Calculated properties

| crystal | space group | theory | calculated VBM–CBM gap [eV] |
|---|---|---|---|
| LiLu2TaO6 | P21/c | DD-r²SCANH | 6.91 |